{"formula": "TiRh2Cu", "sg": "P42/mmc", "xc": "r²SCAN", "bulk elastic modulus [GPa]": 222}
{"formula": "hexagonal Pb2Zr3B4", "sg": "P-6m2, No. 187", "xc": "r²SCAN", "E_f [eV atom⁻¹]": -0.72}
{"formula": "Na3GaO4", "sg": "P-1", "xc": "a learned potential, on a structure that the potential relaxed and DFT didn't", "volume of the MLFF-optimized structure without DFT optimization [Å³ per atom]": 13.55, "E_f (MLIP energy and geometry, not DFT-relaxed) [eV atom⁻¹]": -1.628, "MLIP energy above competing phases (MLIP-relaxed structure, no DFT relaxation) [meV per atom]": 115}
{"formula": "orthorhombic TiCu2SrS4", "sg": "Ama2, No. 40", "xc": "r2SCAN+rVV10", "crystal density [g/cm^3]": 3.90, "cohesion energy [eV atom⁻¹]": 4.71}
{"formula": "orthorhombic Th2LiN3", "sg": "Immm, No. 71", "xc": "r²SCAN", "volume per atom [Å³ per atom]": 14.5}
{"formula": "hexagonal Co2Fe3Si3", "sg": "P6_3/mcm, No. 193", "xc": "r²SCAN", "crystal density [g/cm^3]": 6.90, "energy above the lowest-energy combination of other phases [meV per atom]": 61, "cohesion energy [eV atom⁻¹]": 4.98, "density of states at the Fermi level [per eV per atom]": 0.44}
{"formula": "orthorhombic BiAgK2", "sg": "Cmcm, No. 63", "xc": "r2SCAN+rVV10", "E_f [eV atom⁻¹]": -0.40}
{"formula": "rhombohedral InSiTe3", "sg": "R-3, No. 148", "xc": "HSE06+D3", "E_f [eV atom⁻¹]": -0.28}
{"formula": "rhombohedral CaCdInOHS3", "sg": "R-3m, No. 166", "case": "(0001) surface plane, against: water", "xc": "band alignment in DD-RSH-CAM (as a correction to r2SCAN+rVV10)", "band-edge margin for H₂ production at pH 7 with the DD-RSH-CAM functional [eV]": -1.05, "VBM depth below the O₂/H₂O level at pH 7 (DD-RSH-CAM) [eV]": 2.42, "limiting driving force for water splitting at pH 7 (DD-RSH-CAM) [eV]": -1.05}
{"formula": "AgI", "sg": "Fm-3m", "xc": "r2SCAN+rVV10", "theoretical energy gap [eV]": 1.08, "experiment": "AgI (wurtzite, P63mc): band gap = 2.8 eV (300 K)"}
{"formula": "ZnTe", "xc": "r2SCAN+rVV10", "shear modulus of elasticity [GPa]": 25, "Young's modulus [GPa]": 65, "experiment": "shear modulus = 23 GPa (polycrystal, 298 K), Young's modulus = 61.1 GPa"}
{"formula": "Ba4SrNiBi2", "sg": "Pbam", "xc": "r2SCAN+rVV10", "bulk elastic modulus [GPa]": 27}
{"formula": "orthorhombic NiNd2Ge3", "sg": "Imm2, No. 44", "case": "(112) surface plane", "xc": "r²SCAN", "remark": "on the NiGe side of (112), next to Nd and Ni", "r2SCAN dissociative adsorption energy of CH4 (adjacent fragments) [eV]": -0.07}
{"formula": "NaNb4W2Bi", "sg": "P4/nmm", "xc": "r2SCAN+rVV10", "shear modulus of elasticity [GPa]": 25, "Young's modulus [GPa]": 68}
{"formula": "infinite-layer CuCaO2", "xc": "r2SCAN+U", "net spin moment [μB/atom]": 0.00}
{"formula": "triclinic Sn15ThSrBa15O48", "sg": "P1, No. 1", "xc": "B3LYP", "crystal density [g/cm^3]": 6.94}